Simulation summary

* ordered Ga0.6Al0.4As (I-4m2), -2% isotropic strain within the (001) plane: DFT (PBEsol) volume 22.3 Å3/atom
* Ti2CoIrGe2 (Pmc2_1): r2SCAN+rVV10 volume 14.3 Å3/atom